Computed values

| Formula | Space group | System | Method | Remark | Result |
|---|---|---|---|---|---|
| V4Rh | C2/m | - | DFT (PBEsol) | - | density of states within about 0.2 eV of the Fermi level 0.838 states/eV per atom |
| monoclinic Ba$_3$Ag$_4$Sn$_2$(010) surface | C2/m | slab thickness = 4.8 Å | DFT-LDA | - | density of states within about 0.2 eV of the Fermi level 0.556 states/eV per atom |
| Rh8Ni | I4/mmm | (110) surface, 16.9 Å film | r2SCAN meta-GGA | - | density of states within about 0.2 eV of the Fermi level 1.583 states/eV per atom |
| tetragonal Sc$_4$SiSe$_3$ | I4/mmm | - | r²SCAN+SOC | - | density of states within about 0.2 eV of the Fermi level 0.398 states/eV per atom |
| hexagonal ScTi$_2$Zn$_6$(10-10) surface | P6/mmm | slab thickness = 6.4 Å | HSE06 hybrid DFT | - | density of states within about 0.2 eV of the Fermi level 0.852 states/eV per atom |
| orthorhombic FeCo$_2$B(010) surface | Pnma | slab thickness = 16.3 Å | r2SCAN meta-GGA | - | density of states within about 0.2 eV of the Fermi level 0.571 states/eV per atom; spin polarisation near the Fermi level -46.15 %; largest spin moment on one atom 2.880 μB |
| tetragonal LaYAl$_2$(110) surface | P4/mmm | slab thickness = 5.2 Å | vdW-DF3-opt1 | - | density of states within about 0.2 eV of the Fermi level 0.821 states/eV per atom |
| hexagonal Pd$_6$SiSb$_2$(10-10) surface | P-62m | slab thickness = 18.1 Å | DFT-LDA | - | density of states within about 0.2 eV of the Fermi level 0.334 states/eV per atom |
| Hf2NiC | Cmcm | (001) surface, 8.4 Å film | BLYP | - | density of states within about 0.2 eV of the Fermi level 0.728 states/eV per atom |
| trigonal Mg$_2$YAs$_2$(11-20) surface | P-3m1 | slab thickness = 10.7 Å | HSEsol | - | density of states within about 0.2 eV of the Fermi level 0.398 states/eV per atom |
| tetragonal BaIr$_4$Si$_4$(001) surface | I4/m | slab thickness = 8.2 Å | r2SCAN meta-GGA | - | density of states within about 0.2 eV of the Fermi level 0.470 states/eV per atom |
| tetragonal SrRu$_2$Ge$_2$(100) surface | I4/mmm | slab thickness = 8.6 Å | TASK | - | density of states within about 0.2 eV of the Fermi level 0.342 states/eV per atom |
| trigonal Y$_3$Sb$_2$Te | P-3m1 | - | r²SCAN+D3(BJ)-ATM | - | density of states within about 0.2 eV of the Fermi level 0.297 states/eV per atom |
| trigonal HfTa$_3$C$_2$As$_2$(11-20) surface | P3m1 | slab thickness = 8.3 Å | rev-vdW-DF2 | - | density of states within about 0.2 eV of the Fermi level 0.477 states/eV per atom |
| ZrAgAl | - | (100) film, about 11 Å thick, with Zn for the outermost Ag | HISS | - | density of states within about 0.2 eV of the Fermi level 0.336 states/eV per atom |
| monoclinic V$_3$WCr(001) surface | C2/m | slab thickness = 11.7 Å | N12 | - | density of states within about 0.2 eV of the Fermi level 1.045 states/eV per atom |
| cubic PtAg$_3$(311) surface | Pm-3m | slab thickness = 7.3 Å | HSE03 | - | density of states within about 0.2 eV of the Fermi level 0.270 states/eV per atom |
| tetragonal Ca$_2$LaCu(110) surface | P4mm | slab thickness = 5.1 Å | DFT-LDA | - | density of states within about 0.2 eV of the Fermi level 0.993 states/eV per atom |
| Ti2PtNi2 | - | (100) film, about 10 Å thick (on the ordered crystal's own axes), with Co for the outermost Ni | DFT (PBEsol) | - | density of states within about 0.2 eV of the Fermi level 0.978 states/eV per atom |
| rhombohedral LaNi$_2$In | R-3m | - | MS-PBEl | - | density of states within about 0.2 eV of the Fermi level 0.740 states/eV per atom; mean Fermi velocity 3.982 10⁵ m/s |
| monoclinic HfTaS2Se2 | #8 | nanosheet, 1-layer | HSEsol | - | density of states within about 0.2 eV of the Fermi level 0.311 states/eV per atom |
| K2RuCl4Br2 | I4/mmm | - | r²SCAN+D3(BJ)-ATM | - | density of states within about 0.2 eV of the Fermi level 0.431 states/eV per atom; spin polarisation near the Fermi level -100 %; largest spin moment on one atom 1.421 μB |
| orthorhombic Fe$_2$Pd$_6$Au(010) surface | Fmmm | slab thickness = 11.4 Å | DFT (PBEsol) | - | density of states within about 0.2 eV of the Fermi level 0.817 states/eV per atom; spin polarisation near the Fermi level -55.89 %; largest spin moment on one atom 3.208 μB |
| tetragonal CaY$_2$Pd | P4/mmm | - | HSE06 hybrid DFT | - | density of states within about 0.2 eV of the Fermi level 0.720 states/eV per atom |
| monoclinic Y$_3$Sc$_7$(100) surface | C2/m | slab thickness = 8.3 Å | r2SCAN meta-GGA | - | density of states within about 0.2 eV of the Fermi level 2.012 states/eV per atom |
| monoclinic Sb$_2$CrS$_6$ | C2/m | freestanding sheet, 1L | DFT-LDA | - | density of states within about 0.2 eV of the Fermi level 0.317 states/eV per atom; spin polarisation near the Fermi level -48.79 %; largest spin moment on one atom 2.439 μB |
| BaCuBiAs | P4/nmm | (100) surface, 8.7 Å film | DFT (PBEsol) | - | density of states within about 0.2 eV of the Fermi level 0.397 states/eV per atom |
| hexagonal Ca$_6$AuSb$_2$(10-10) surface | P-62m | slab thickness = 14.2 Å | r²SCAN+SOC | doubtful: the k-mesh, or the interpolation on it, may be too coarse | density of states within about 0.2 eV of the Fermi level 0.307 states/eV per atom |
| orthorhombic Sr$_2$Ag(001) surface | Pnma | slab thickness = 11.1 Å | DFT-LDA | - | density of states within about 0.2 eV of the Fermi level 0.638 states/eV per atom |
| BaHfP2 | R-3m | (11-20) surface, 5.8 Å film | r2SCAN meta-GGA | - | density of states within about 0.2 eV of the Fermi level 0.408 states/eV per atom |
| cubic TiNb$_2$Mo(110) surface | Fm-3m | slab thickness = 11.3 Å | r²SCAN+SOC | doubtful | density of states within about 0.2 eV of the Fermi level 1.413 states/eV per atom |
| IrCo2Al4 | R-3m | (0001) surface, 6.5 Å film | DFT (PBEsol) | - | density of states within about 0.2 eV of the Fermi level 0.618 states/eV per atom |